Calculated properties

- second transition state in the aqueous cleavage of the Si-O bond of Si-OH at a corner of the cube Si8O12, whose other corners bear H (a cluster model of SiO2) by HF2⁻, 3 further explicit waters, etchant at 1 mol/L, associative path; at this point: 2 H transfers: ωB97M-V/SMD//B3LYP-D4 Si-O Wiberg bond order (bond to the leaving group) 0.61, intrinsic atomic orbital charge on the central Si 1.93 e, intrinsic atomic orbital charge on the leaving O -0.77 e
- bilayer of GaSe-type GaInSe2 (Se-In-Ga-Se from the bottom) on ZrSe2 midway between AbC AccA and AbC BaaB stacking, stacking sequence read from the bottom up, capital letters denote anions, lattice-matched by strain: rev-vdW-DF2 (remark: not checked against measurements; sensitive to the choice of valence shells) energy relative to AbC AccA stacking 21.99 meV per unit cell, interlayer spacing between the facing atomic planes 3.179 Å
- C (Fd-3m), N on C's site next to a vacancy of C, net spin 2 μB at charge -1 and 1 μB at charge -2: r2SCAN + one-dimensional multiphonon theory with HSE06 coupling (remark: other routes probably dominate; such values missed their lab check badly, and real capture can be far faster) direct multiphonon capture cross-section at 300 K (electron capture at charge -1) 1.5e-19 cm²
- sapphire (Al2O3), nearest-neighbor Mg_Al–La_Al pair, charge 0, spin 1/2, about C1 symmetry, nucleus: Mg with 6 O at 1.89 to 2.27 Å, part of the defect, 2.27 Å from the atom with the most spin: hybrid DFT (HSE06) (remark: the isotropic part lacks core polarization) principal ²⁵Mg hyperfine value (smallest in size) 2.82 MHz, principal ²⁵Mg hyperfine value (middle in size) 2.97 MHz, principal ²⁵Mg hyperfine value (largest in size) 3.29 MHz
- gas-phase dissociative ionization e⁻ + ScH(NMe2)2 → Sc(NMe2)2 + H⁺ + 2 e⁻: CCSD(T)//ωB97X-D3(BJ) (remark: not checked against measurements) thermochemical threshold energy at 0 K 16.81 eV
- 4-atom Al cluster on hydroxylated monoclinic HfO2(-111), with 2.3 terminal OH and 2.3 bridging OH per nm², most stable cluster geometry obtained, surface reaction not included: HSE06+D3(BJ)//r2SCAN+rVV10 (remark: the same calculation in r2SCAN+rVV10 missed its lab check; rests on an intact structure that is metastable against reacting with the surface) energy to split into adsorbed clusters of 2 and 2 atoms 1.47 eV
- orthorhombic Si2 Ti1 (Cmcm), Y_Si, energetically preferred site among the inequivalent ones: RPBE on r2SCAN geometries (remark: not checked against measurements) solution energy (against bulk Y and bulk Si) 2.06 eV
- zinc-blende ZnSe (F-43m), Se on Zn's site, charge +2, atom: Zn with 4 Se at 2.43 to 2.55 Å, 4.1 Å from the defect: DFT (r2SCAN) Bader charge of Zn (ground state) 0.80 e, change in the Bader charge of Zn (from the perfect crystal) 0.00 e
- a Si dangling bond (backed by two O and one Si) near the interface of SiO2 on Si0.75Ge0.25(110) strained to Si, 1.4 Å into the amorphous SiO2 from interface 1, total charge 0, reaction: Si-F + H2O → Si-OH + HF: HISS (remark: one path at one site in one model; an end point may not be fully relaxed; not checked against measurements) energy of the transition state relative to the neutral passivated site alone and H2O in the gas 1.31 eV, energy of the final state relative to the neutral passivated site alone and H2O in the gas 0.26 eV
- a-In–Ga–Zn–O with cation ratio In:Ga:Zn = 5:1:6, O atom (neighbours Zn at 2.01 Å (which has 4 O), In at 2.09 Å (4 O), In at 2.24 Å (5 O), In at 2.28 Å (6 O); 2.61 Å from the defect) at an O vacancy (charge 0; the missing O was bonded to 3 In and 1 Zn; nearest metals Zn at 1.6 Å, In at 2.1 Å, In at 2.3 Å, In at 2.8 Å and In at 2.9 Å): LAK ΔSCF on r2SCAN geometries (remark: not checked against measurements; a learned potential made the glass) core-level O 1s binding-energy shift (relative to its element's mean in the defect-free film) 0.43 eV
- SiHCl2* → SiCl2* + H* on Si-terminated HfSi(210) (b < c < a): rev-vdW-DF2 (remark: not checked against measurements) reaction energy (each species adsorbed separately) 0.18 eV
- hafnon (HfSiO4), nearest-neighbor Y_Hf–P_Si pair, charge +1, spin 1/2, about Cs symmetry, nucleus: O with 1 Si at 1.69 Å, 1 Hf at 2.25 Å and 1 Y at 2.48 Å, with the most spin: PBEsol on HSE06 geometries isotropic ¹⁷O hyperfine coupling a -12.4 MHz, axial ¹⁷O hyperfine coupling b (A∥ = a + 2b) -47.9 MHz, quadrupole coupling eQVzz/h of ¹⁷O -3.67 MHz, net spin on the atom (in its Voronoi cell) 0.326 electrons
- anatase TiO2 (I4_1/amd), vanadium-on-titanium substitution, charge 0, spin 1/2, about Cs symmetry, nucleus: V with 6 O at 1.77 to 2.08 Å, part of the defect and with the most spin: hybrid DFT (HSE06) (remark: transition-metal guests' couplings missed their lab check; the orbital term is left out, and may be large) principal ⁵¹V hyperfine value (smallest in size) -17.6 MHz, principal ⁵¹V hyperfine value (middle in size) -21.6 MHz, principal ⁵¹V hyperfine value (largest in size) -355 MHz, core-polarization part of the isotropic ⁵¹V hyperfine coupling -248 MHz
- orthorhombic Ir1 Si1 (Pnma), Co_i migration, lattice parameters b < a < c: DFT (r2SCAN) Bader charge of Co (in the lowest state) -0.60 e, magnetic moment of Co (in the lowest state) 0.77 μB, relaxation volume (in the lowest state) 9.8 Å³, shortest Co-Si distance (in the lowest state) 2.16 Å, shortest Co-Ir distance (in the lowest state) 2.54 Å
- lone Sb adatom on stepped Ti(0001) at the B step (triangular microfacet): transition-state theory on PBEsol (remark: the same calculation in r2SCAN+rVV10 missed its lab check on barriers; the program warned about an electronic state) rate per path of hopping on the terrace (25 °C) 5.3e+10 s⁻¹
- cubic Y2O3 (Ia-3), N_O, μ_tot(q = 0) = 1 μB, μ_tot(q = -1) = 0 μB: DFT (r2SCAN) mass-weighted displacement ΔQ between the charge states (0/-1) 2.09 amu^½ Å, largest displacement of an atom between the charge states (0/-1) 0.12 Å
- reaction Ir(MeCp)(chd)* → Ir(chd)* + (MeCp)* on Ir(100), chd: 1,3-cyclohexadiene: r2SCAN+rVV10//rev-vdW-DF2 (remark: the same calculation in rev-vdW-DF2 missed its lab check; an adsorbate's ring lies on the surface, and has nearly left its metal) activation barrier from the adsorbed reactant 0.65 eV
- gas-phase dissociation SiF3(hmds)⁺ → SiF2(hmds)⁺ (rearranged) + F, hmds: bis(trimethylsilyl)amido: ωB97M-V//ωB97X-D3(BJ) (remark: not checked against measurements) dissociation energy at 0 K 3.31 eV
- wurtzite AlN, W_Al, charge -1, spin 2, about Cs symmetry, nucleus: Al with 4 N at 1.85 to 1.90 Å, 3.17 Å from the atom with the most spin, mean of 2 alike: DD-PBE0 on HSE06 geometries (remark: sensitive to the k-mesh) net spin on the atom (in its Voronoi cell) 0.025 electrons
- Si(100)-(2×1), with one Br on each dimer atom, O atom (in Cl2MoO2; bonded to Mo) of reacted MoO2Cl2 (turned into BrCl2MoO2 (with Br from the slab, on Si)), coverage 0.85 per nm²: r2SCAN ΔSCF on r2SCAN+rVV10 geometries (remark: not checked against measurements; other products may be lower) initial-state part of the O 1s shift (relative to O bonded to Mo in gaseous MoO2Cl2) 0.64 eV
- MoO2Cl2 adsorbed on Ge(111), with one Cl on each top Ge atom, coverage 0.80 per nm², intact: r2SCAN+rVV10 deformation energy of the surface 0.00 eV, deformation energy of the adsorbate 0.00 eV, interaction energy of the deformed adsorbate and surface -0.30 eV, nonlocal dispersion term of the adsorption energy -0.21 eV, zero-point energy change on adsorption 0.01 eV, highest harmonic wavenumber of the adsorbate 1033 cm-1
- alpha-cristobalite SiO2 (101) surface carrying 4.9 × 10¹⁴ single silanols/cm², band of the Si-O stretch of OH bonded to Hf and Si (one mode per cell) at the reacting site after the step O-HfBr3* + H2S → O-HfBr2(SH)* + HBr (earlier: HfBr4 binds at O-H and loses Br as HBr), slab model with a cell area of 1.6 nm²: r2SCAN+rVV10 (remark: such values missed their lab check in r2SCAN+rVV10; the product may have lower forms) harmonic wavenumber 820 cm-1, harmonic wavenumber with D in place of H 797 cm-1
- the gas-phase reaction Hf(MeCp)2(CH3)2 + cyclo[OSiH2OSiH2OSiH2] → Hf(OSiH2OSiH2OSiH2(cyclo[C(CH3)CHCHCHCH]))(MeCp)(CH3)2, second reactant: a molecular model of a siloxane ring of three Si; surface modeled: silica: PBE0-D3(BJ)//ωB97X-D3(BJ) (remark: not checked against measurements) reaction enthalpy at 298 K 50.4 kJ/mol
- HBr adsorbed on hydroxylated MgO(111), with 13.1 bridging OH per nm², intact molecule, surface coverage 1.09 nm^-2: r2SCAN+rVV10 (remark: at best metastable, as a reacted form is lower in r2SCAN+rVV10) net Bader charge on the adsorbate 0.00 e, vacuum level shift on adsorption -0.22 eV